* wurtzite GaN (space group P63mc), boron on the gallium site paired with the nitrogen self-interstitial, q = +1, point group Cs: HSE06 at r²SCAN's lattice bond length N-N (at the defect) 1.261 Å, mean distance from B to 4 N neighbours (for the defect's B) 1.619 Å
* monoclinic ZrO2 (space group P21/c), N on O's site next to N on O's site, charge +1, at a 3-fold site of O, C1 symmetry: HSE06 at r²SCAN's lattice bond length N-N (at the defect) 1.343 Å